Calculated properties

[DFT-HSE06] Al1 Mo1 (110) (space group Fd-3m), 6.5 Å thick layer: workfunction = 4.57 eV